First-principles data

## GaNi2PtSc4 [R-3m, No. 166]
PBEsol+DMFT results
largest lasting moment of a d shell in the paramagnet: 0.116 μB
largest instantaneous moment of a d shell: 1.017 μB
mass enhancement of the quasiparticles: 1.172